{"formula": "Co3CuAl4", "sg": "P4/mmm", "case": "neutral vacancy on the Al sublattice (13-fold site), simulation box of 32 atoms", "xc": "PBEsol", "electronic DOS in a window of about ±0.4 eV centered on the Fermi energy [states/eV per atom]": 0.442}
{"formula": "Pt5Pd", "sg": "P4/mmm", "case": "neutral B interstitial, 24-atom cell", "xc": "GAM", "electronic DOS in a window of about ±0.4 eV centered on the Fermi energy [states/eV per atom]": 1.463}
{"formula": "Ni3AuInBi", "sg": "P3m1", "xc": "r2SCAN-L", "electronic DOS in a window of about ±0.4 eV centered on the Fermi energy [states/eV per atom]": 0.563}
{"formula": "PtPd2Cu9", "sg": "P4/mmm", "xc": "LDA", "electronic DOS in a window of about ±0.4 eV centered on the Fermi energy [states/eV per atom]": 0.396}
{"formula": "FeRh2Al8", "sg": "Immm", "xc": "HSE06", "remark": "not the ground state", "electronic DOS in a window of about ±0.4 eV centered on the Fermi energy [states/eV per atom]": 0.171, "DOS spin polarization near E_F [%]": 28.66, "maximum spin magnetic moment on a single atom [μB]": 2.192}
{"formula": "YPd3Al2", "sg": "P63/mmc", "case": "neutral Pd vacancy (4-fold site), 36-atom cell", "xc": "r2SCAN+SOC", "electronic DOS in a window of about ±0.4 eV centered on the Fermi energy [states/eV per atom]": 0.434}
{"formula": "Sr2Pt3AuGe4", "sg": "P-4m2", "case": "Ag substituting for Au, 1 in 4", "xc": "r2SCAN", "electronic DOS in a window of about ±0.4 eV centered on the Fermi energy [states/eV per atom]": 0.418}
{"formula": "IrWO5", "sg": "Amm2", "xc": "mBEEF", "electronic DOS in a window of about ±0.4 eV centered on the Fermi energy [states/eV per atom]": 0.260}
{"formula": "Pt5Zn", "sg": "P4/mmm", "case": "Pd replacing Pt (site 2 of 3), substituted fraction x = 1/20", "xc": "SG4", "electronic DOS in a window of about ±0.4 eV centered on the Fermi energy [states/eV per atom]": 1.064}
{"formula": "Au8CuIn2", "sg": "Immm", "case": "neutral Au-on-In antisite defect, simulation box of 33 atoms", "xc": "PBEsol", "electronic DOS in a window of about ±0.4 eV centered on the Fermi energy [states/eV per atom]": 0.313}
{"formula": "Zr2Sb", "sg": "I4/mmm", "case": "neutral vacancy on the Sb sublattice, simulation box of 30 atoms", "xc": "r2SCAN+SOC", "electronic DOS in a window of about ±0.4 eV centered on the Fermi energy [states/eV per atom]": 0.722}
{"formula": "MgIn8", "sg": "I4/mmm", "case": "Zn substituting for Mg, 1 in 4", "xc": "HISS", "remark": "doubtful", "electronic DOS in a window of about ±0.4 eV centered on the Fermi energy [states/eV per atom]": 0.403}
{"formula": "Hf6CN5", "sg": "Cmmm", "xc": "WC", "electronic DOS in a window of about ±0.4 eV centered on the Fermi energy [states/eV per atom]": 0.258}
{"formula": "Ni12CrGe5", "sg": "P-62m", "case": "middle one of the dopant pairs", "xc": "r2SCAN+rVV10", "electronic DOS in a window of about ±0.4 eV centered on the Fermi energy [states/eV per atom]": 0.632, "DOS spin polarization near E_F [%]": 6.13, "total spin moment m_s of the cell [μB]": 8.577, "maximum spin magnetic moment on a single atom [μB]": 2.882, "defect–defect interaction energy (negative if attractive) [eV]": -0.141}
{"formula": "NbW2S3Te3", "sg": "Cm", "xc": "optB88-vdW", "electronic DOS in a window of about ±0.4 eV centered on the Fermi energy [states/eV per atom]": 0.349}
{"formula": "La2NiCu3Si4", "sg": "P-4m2", "xc": "r2SCAN", "electronic DOS in a window of about ±0.4 eV centered on the Fermi energy [states/eV per atom]": 0.356}
{"formula": "BaRhCu2", "sg": "R3m", "case": "Cs replacing Ba, substituted fraction x = 1/8", "xc": "vdW-DF-cx", "electronic DOS in a window of about ±0.4 eV centered on the Fermi energy [states/eV per atom]": 0.555}
{"formula": "PdNi5Se8", "sg": "I-4m2", "case": "neutral vacancy on the Se sublattice (next to 4 Ni), simulation box of 28 atoms", "xc": "SCAN", "electronic DOS in a window of about ±0.4 eV centered on the Fermi energy [states/eV per atom]": 0.530}
{"formula": "ZrTa2", "sg": "Fd-3m", "xc": "PBEsol", "electronic DOS in a window of about ±0.4 eV centered on the Fermi energy [states/eV per atom]": 1.709}
{"formula": "ordered Ge1.5Si2.5C3", "sg": "Cm", "case": "neutral Si-on-Ge antisite defect (next to 2 C), simulation box of 42 atoms", "xc": "LDA", "electronic DOS in a window of about ±0.4 eV centered on the Fermi energy [states/eV per atom]": 0.117}
{"formula": "indium nitride", "sg": "I4/mmm", "case": "neutral vacancy on the In sublattice, 32-atom simulation cell, -2.4% equibiaxial strain parallel to (001)", "xc": "LDA", "electronic DOS in a window of about ±0.4 eV centered on the Fermi energy [states/eV per atom]": 0.425}
{"formula": "CsCl-type TiRu", "case": "Au replacing Ti, substituted fraction x = 1/16", "xc": "PBEsol", "electronic DOS in a window of about ±0.4 eV centered on the Fermi energy [states/eV per atom]": 0.380}
{"formula": "Nb3VGa2C2", "sg": "P3m1", "case": "Ge substituting for Ga (next to 6 Ga, 3 Nb and 3 V), 1 in 8", "xc": "r2SCAN+SOC", "electronic DOS in a window of about ±0.4 eV centered on the Fermi energy [states/eV per atom]": 0.451}
{"formula": "La2YO3", "sg": "P-3m1", "xc": "vdW-DF-cx", "electronic DOS in a window of about ±0.4 eV centered on the Fermi energy [states/eV per atom]": 0.418}
{"formula": "Sc3Ni4Ge2Si2", "sg": "Immm", "case": "neutral Ge-on-Si antisite defect, simulation box of 33 atoms", "xc": "LDA", "electronic DOS in a window of about ±0.4 eV centered on the Fermi energy [states/eV per atom]": 0.533}
{"formula": "Mg2AuAg", "sg": "P4/mmm", "xc": "optB88-vdW", "electronic DOS in a window of about ±0.4 eV centered on the Fermi energy [states/eV per atom]": 0.271}
{"formula": "6R-tantalum disulfide", "xc": "LDA", "electronic DOS in a window of about ±0.4 eV centered on the Fermi energy [states/eV per atom]": 0.544}
{"formula": "Hf5Si3", "sg": "P63/mcm", "case": "Sb substituting for Hf (15-fold site), 1 in 20", "xc": "OFR2", "electronic DOS in a window of about ±0.4 eV centered on the Fermi energy [states/eV per atom]": 0.560}
{"formula": "Sr2Pt3ZnGe4", "sg": "C222", "case": "Sn replacing Ge (site 3 of 3), substituted fraction x = 1/12", "xc": "BEEF-vdW", "electronic DOS in a window of about ±0.4 eV centered on the Fermi energy [states/eV per atom]": 0.420}
{"formula": "LaYPd6", "sg": "P4/mmm", "case": "Ta replacing Y, substituted fraction x = 1/4", "xc": "SOGGA", "electronic DOS in a window of about ±0.4 eV centered on the Fermi energy [states/eV per atom]": 0.320}
{"formula": "molybdenum diphosphide", "sg": "Cmc21", "case": "Ta replacing Mo, substituted fraction x = 1/12", "xc": "r2SCAN", "electronic DOS in a window of about ±0.4 eV centered on the Fermi energy [states/eV per atom]": 0.192}
{"formula": "MgPt3", "sg": "Cmmm", "case": "Ag replacing Pt (next to 4 Mg and 8 Pt), dopant: Ag, 8.33%", "xc": "HSE06", "electronic DOS in a window of about ±0.4 eV centered on the Fermi energy [states/eV per atom]": 0.467}